Calculated properties

r2SCAN-D4//ωB97X-D3(BJ) gives SnH⁺ formation from gas-phase SnHCl (e⁻ + SnHCl → SnH⁺ + Cl + 2e⁻) (remark: not checked against measurements) a thermodynamic threshold energy at 0 K of 11.35 eV.
r2SCAN+rVV10//rev-vdW-DF2 predicts that the reaction of adsorbed AlF with adsorbed H to give adsorbed Al and adsorbed HF on the Al/Ir-terminated (110) surface of IrAl (remark: the same calculation in rev-vdW-DF2 missed its lab check; no saddle was found on the path; the top lies below the separated reactants or products) has a forward barrier on the proposed reaction coordinate, measured from the reactants adsorbed apart from each other of 2.79 eV.
HSE predicts that a Ru_Ba center in tetragonal barium titanate (P4mm) (remark: the perfect host is probably unstable at 0 K; a charge may not be stable; a further charge may be stable) has a lowest stable charge state of -2 e.
transition-state theory on HSE06-D3(BJ)//r2SCAN+rVV10 gives the reaction Ru(tmm)(CO)3 → Ru(tmm)(CO)2* + CO (Ru(tmm)(CO)3 = tricarbonyl(trimethylenemethane)ruthenium) at a full inhibitor layer of butylphosphonic acid (bound by BuPO3H2 + OH* → PC4H10O3* + H2O; 0.7 per nm²) on methylated a-SiO2 representing SiOCH, with surface densities of 2.8 nm⁻² for Si-CH3 and 1.4 nm⁻² for OH (1.45 nm² supercell, gas pressure 10 Pa) (remark: not checked against measurements; one patch of a glass that a learned potential made; the slab may have a lower form; with estimated vibrations) an Arrhenius activation energy of the surface reaction starting from the adsorbed state at 250 °C of 1.88 eV, a log10 of the rate constant from the adsorbed state in s⁻¹ at 250 °C of -5.0, a log10(k_−1/s⁻¹) for the reverse step at 250 °C of 11.8, an Ea,des of the gaseous product at 250 °C (Arrhenius) of 0.16 eV, a lg(k_des/s⁻¹) for gaseous product desorption, T = 250 °C of 12.4 and a log10 of the reactive sticking probability at 250 °C of -17.4.
HSE gives interstitial hydrogen near the interfaces of a Hf0.5Zr0.5O2/SiO2 bilayer dielectric on Si(001) (4.8 Å into the amorphous Hf0.5Zr0.5O2 from interface 2, the first interface of SiO2 with Hf0.5Zr0.5O2, bonded to 1 O at charge +1, bonded to 1 Hf + 2 Zr at charge -1, Fermi level at the VBM of Si, against H2 molecules) (remark: one site in one model; the H stays a proton, with its electrons on the stack's own atoms; not checked against measurements) a formation energy of the 0 charge state of 1.49 eV.
r²SCAN gives a Sn_Ni center in NiSi (nickel monosilicide) (Pnma) (remark: not checked against measurements) a solution energy of Sn relative to bulk Sn and bulk Ni of 4.48 eV.
r2SCAN+rVV10 predicts that iPrOH adsorbed on Ru(0001), with a full layer of H in fcc hollows (coverage 0.99 × 10¹⁴ cm⁻², molecular state) has a total Bader charge summed over the adsorbate atoms, net of nuclear charge of 0.01 e and a ΔΦ_ads of -0.37 eV.
r²SCAN gives an O atom (bonded to 3 Zn at 1.83 to 1.92 Å) in amorphous In-Ga-Zn oxide (In:Ga:Zn = 1:1:2) (defect-free, quenched sample 1) (remark: such values missed their lab check; a learned potential made the glass) a ¹⁷O quadrupolar coupling constant C_Q of 4.55 MHz and an electric field gradient asymmetry parameter of 0.18.
rev-vdW-DF2 predicts that CHNH2 adsorbed on the Mo (111) facet (remark: this method missed its lab check) has a formation energy E_f with respect to gaseous CH4, NH3 and H2 of 0.61 eV.
r2SCAN+rVV10 gives the etch reaction 1/2 In2O3(s) + 3 HCl(g) + 2 pyridine(g) → InCl3(py)2(g) + 1.5 H2O(g) (py = pyridine) of In2O3 bulk phase (Ia-3) a ΔE_overall per atom removed of -2.47 eV.
PBE0-D3(BJ)//ωB97X-D3(BJ) predicts that the gas-phase electron-impact dissociative ionization ZnCl(OSiH3) + e⁻ → Cl⁺ + Zn(OSiH3) + 2e⁻ (remark: not checked against measurements) has a thermodynamic threshold energy at 0 K of 17.37 eV.
rev-vdW-DF2//r2SCAN+rVV10 gives the reaction CBr4(g) → CBr3* + Br* (dissociative adsorption; CBr3 goes to the As atom and Br to the Ga atom) at two bonded surface atoms (bare Ga and bare As) on clean GaAs(111)A-2×2 (1.66 nm² cell) (remark: not checked against measurements) an adsorption energy before reaction, E(adsorbed) − E(separated) of -0.53 eV and a reaction energy ΔE, separated reactants → product, at the most favorable site found of -1.01 eV.
RPBE ΔSCF on r2SCAN+rVV10 geometries gives a Cl atom (bonded to Hf; accepting an H bond from O; one of 4 alike) of intact adsorbed HfCl4 on TiN(111), with a full layer of O in the places of the next N, and H on one O in three (coverage 1.08 per nm²) (remark: its lab check passed, but had no case like this; an idealized termination) a Cl 2p3/2 binding energy (referenced to the Fermi level, calibrated to one measured line) of 198.68 eV.
PBE0-D3(BJ)//ωB97X-D3(BJ) gives the gas-phase dissociative electron attachment e⁻ + GaMe2(SH) → GaMe(SH) + CH3⁻ (remark: not checked against measurements) a thermodynamic threshold energy at 0 K of 3.16 eV.
harmonic transition-state theory on optB88-vdW//rev-vdW-DF2 gives the reaction Ir(acac)(CO)2* → Ir(acac)(CO)* + CO* on Si-terminated IrSi(011) (axes b < a < c) precovered with 6.4 Cl per nm² (1.57 nm² cell, acac: acetylacetonate) (remark: the same calculation in rev-vdW-DF2 missed its lab check on clean surfaces' barriers; the surface itself rearranges; the layer rearranges into a higher form than its reference, and a lower one may exist; may be too fast, as any rise to the separated fragments isn't counted) a log10(kf/s⁻¹) at 200 °C of 10.2, a log10(kf/s⁻¹) at 300 °C of 10.7, a log10(kf/s⁻¹) at 400 °C of 11.0 and a common logarithm of the reaction probability per surface collision from the gas phase at 300 °C, layer blocking not included of 0.0.
ωB97M-V//ωB97X-D3(BJ) gives the gas-phase formation of Nb(SiH3)(CH3)3Cl and SiH3Cl from Nb(CH3)3Cl2 and Si2H6 by silylation (remark: not checked against measurements) an activation enthalpy at 298 K relative to the separated reactants on the singlet surface of 162.1 kJ/mol.
r2SCAN+rVV10 predicts that a free-standing (011) film of 4 cation layers cut from monoclinic (P21/c) Hf0.5Zr0.5O2 (Hf and Zr in alternate planes, bare) (remark: not checked against measurements) has an average bond length d_avg of surface O coordinated to 2 metal atoms of 1.97 angstrom, an average net atomic charge (Bader) of surface oxygen with 2 cation neighbors of -1.21 e, an average bond length d_avg of surface O coordinated to 3 metal atoms of 2.12 angstrom and an average net atomic charge (Bader) of surface oxygen with 3 cation neighbors of -1.32 e.
r2SCAN with a full core hole predicts that an O atom (neighbours Ga at 1.84 Å (which has 4 O), Zn at 1.89 Å (3 O), In at 2.06 Å (5 O); 2.56 Å from the defect) at an O vacancy (charge +2; the missing O was bonded to 1 In and 3 Zn; nearest metals Zn at 2.2 Å, In at 2.4 Å, Zn at 2.8 Å, Ga at 3.0 Å and Zn at 3.0 Å) in amorphous mixed oxide of indium, gallium and zinc in the atomic proportions 1:3:6 (broadening width 1 eV, energies corrected to reproduce the experimental peak in ZnO) (remark: such values missed their lab check; a learned potential made the glass) has an onset energy of the oxygen K-edge NEXAFS spectrum at the 0.25 Mb level of 532.26 eV, a spectral centroid Ec of the oxygen K-edge absorption in the range 528 to 548 eV of 538.48 eV, an energy of the 1st of 3 peaks in the oxygen K-edge X-ray absorption spectrum of 533.9 eV, an O K-edge absorption peak energy (2nd of 3 peaks) of 537.2 eV and a photon energy at the 3rd of 3 O K-edge absorption maxima of 541.7 eV.
r2SCAN + one-dimensional multiphonon theory with HSE06 coupling gives a Ru_Al center in AlN (aluminum nitride) (net magnetization 1 μB (q = +2), 0 μB (q = +1)) (remark: other routes probably dominate; such values missed their lab check badly, and real capture can be far faster) a direct multiphonon hole capture cross-section at room temperature, charge state +1 of 3.9e-22 cm².
RPBE + a Boltzmann size-effect model predicts that CaCu2Ge2 (I4/mmm) (orientation-averaged, single crystal, diffuse surface scattering (p = 0)) (remark: not checked against measurements; its bulk resistivity comes from a calculation that missed its lab check) has a 295 K resistivity of a square nanowire, 5 nm × 5 nm cross-section of 38.5 uOhm cm, a 295 K resistivity of a square nanowire, 10 nm × 10 nm cross-section of 25.0 uOhm cm, a 295 K resistivity of a square nanowire, 20 nm × 20 nm cross-section of 18.2 uOhm cm and a 295 K resistivity of a square nanowire, 50 nm × 50 nm cross-section of 14.3 uOhm cm.
GGA-PBEsol gives Al on Ti's site in TiSi2 (Cmcm) (remark: not checked against measurements) an E_f − E_f,min for Al sites, Ti-rich limit bounded by zero native defect formation energy of 4.01 eV, an E_f − E_f,min for Al sites, Si-rich limit bounded by zero native defect formation energy of 0.23 eV and a formation energy relative to the most stable Al site, at the midpoint of the chemical potential range of 2.12 eV.
rev-vdW-DF2 predicts that H atom adsorbed on the Cu(111) surface has a q_Bader(ads) of -0.27 e, an adsorption-induced work function change at a coverage of one adsorbate per 0.9 nm² of -0.01 eV and a highest unscaled harmonic adsorbate frequency ω_max of 1028 cm⁻¹.
r²SCAN gives an extra Mo atom in organosilicate glass (SiCOH), CH2 bridge fraction 25% (q = +1, average of the lowest-energy sites of the cells) (remark: this method missed its lab check; the glass is a bond-switching model) a nearest-neighbor distance of Mo of 1.85 angstrom.
PBEsol (partly with r2SCAN force constants) + T-matrix and Boltzmann transport gives an Au_C center in 3C-silicon carbide (defects of charge +3 at 1×10²⁰ cm⁻³, 300 K, single-mode relaxation time approximation, no scattering by free electrons or holes) (remark: the same calculation in r2SCAN missed its lab check on dopants that give free carriers; the defect's scattering is probably a little low; from a small supercell, whose images affect the defect strongly) a cut-off frequency below which phonon modes account for 50% of the lattice heat conduction of 5.5 THz and a cutoff phonon mean free path for 50% accumulation of κ_lat of 150 nm.
ωB97X-D3(BJ) predicts that the product complex of the gas-phase protolysis RuCp2 + HCOOH → Ru(HCOO)Cp + CpH (total electron spin 0) has a d(Ru–C) for the bond broken by the reaction of 2.18 angstrom, a MBO(Ru–C) for the bond broken during the reaction of 1.25, a d(H–O) for the bond broken by the reaction of 4.67 angstrom, a MBO(H–O) for the bond broken during the reaction of 0.00, a d(Ru–O) for the bond formed by the reaction of 2.17 angstrom and a Mayer bond order for the ruthenium–oxygen bond established in the course of the reaction of 0.84.
harmonic transition-state theory on optB88-vdW//rev-vdW-DF2 gives the decomposition of surface-bound Rh(CH2CHCH2)3 to surface-bound Rh(CH2CHCH2)2(CH2CHCH) and H on Rh(111) with 3.2 coadsorbed CH2CHCH2 per nm² (A = 1.57 nm²) (remark: the same calculation in rev-vdW-DF2 missed its lab check on clean surfaces' barriers; may be too fast, as any rise to the separated fragments isn't counted) a log10(kf/s⁻¹) at 200 °C of 2.4, a log10(kf/s⁻¹) at 300 °C of 4.2, a log10(kf/s⁻¹) at 400 °C of 5.4 and a common logarithm of the reaction probability per surface collision from the gas phase at 300 °C, layer blocking not included of -8.3.
rev-vdW-DF2 gives *CH2 → *CH + *H over Co(0001) a d(C–H) at the transition state for the bond being cleaved of 1.58 angstrom, an imaginary frequency of the transition state (magnitude, rigid slab) of 729 cm⁻¹, a net Bader charge of the adsorbate at the transition state of -0.51 e and a change in forward activation energy on including zero-point energy of -0.08 eV.
transition-state theory on r2SCAN+rVV10 gives the reaction [C6H6N]* + HfCl4 → Cl* + [C6H6N]HfCl3 at a full inhibitor layer of aniline (bound by aniline + OH* → C6H6N* + H2O; 4.2 per nm²), less one molecule per cell, on a-HfO2 (6.7 OH/nm²) (1.19 nm² supercell, gas pressure 10 Pa) (remark: not checked against measurements; from a constrained structure, not a true saddle; one patch of a glass that a learned potential made; the products lie above the transition state; with estimated vibrations) a log10 of the net rate per site in s⁻¹ at 150 °C, ignoring competing reactions of -0.9, a log10 of the net rate per site in s⁻¹ at 250 °C, ignoring competing reactions of -1.1 and a log10 of the net rate per site in s⁻¹ at 350 °C, ignoring competing reactions of -1.1.
rev-vdW-DF2//r2SCAN+rVV10 gives MoF6 adsorbate on a bare β-Ga2O3(010) slab (coverage 0.73 × 10¹⁴ cm⁻², molecular state) (remark: not checked against measurements; partly dissociated, with a bond stretched by over 18%; the surface is metastable, as it has a lower form; at best metastable, as a reacted form is lower in r2SCAN+rVV10; a bond of the surface opens) an E_slab+ads − E_slab − E_ads,free of -2.32 eV.
scalar-relativistic MP2 predicts that an isolated pair of neutral Ar and Kr atoms (lowest electronic state found, relative to the separate atoms) (remark: the same calculation in r2SCAN missed its lab check on noble gases' repulsion below 80 eV) has an interaction energy ΔE_int at 2.6 Å of 0.800 eV, an interaction energy ΔE_int at 2.8 Å of 0.369 eV, an interaction energy ΔE_int at 3 Å of 0.156 eV, an interaction energy ΔE_int at 3.25 Å of 0.040 eV and an interaction energy ΔE_int at 3.5 Å of -0.001 eV.
rev-vdW-DF2 on r2SCAN+rVV10 geometries predicts that the reaction Si-N + H2 → Si-H + H-N of one molecule with one Si-N bond in amorphous SiBCN with 8% H (modelled as Si28B24N54C8H10) (mean over 3 typical bonds) (remark: the same calculation in r2SCAN+rVV10 missed its lab check on reaction energies; the glass is a bond-switching model; this glass's gap and easiest reactions may be those of defects; many such bonds gave no path; at some sites the attacked bond doesn't fully break) has a reaction energy ΔE referenced to the isolated molecule and the bare glass, negative if favorable of 1.47 eV.
r2SCAN+rVV10 gives one V atom on free-standing pristine monolayer InSe (at its deepest site) a vertical distance from the sheet midplane of 0.00 angstrom, a q_Bader(V) of 0.57 e, a site-projected moment of V (Hirshfeld scheme) of 3.22 μ_B, a net spin moment of 5 μ_B, a distance of closest approach between V and Se atoms of 2.62 angstrom and a distance of closest approach between V and In atoms of 2.85 angstrom.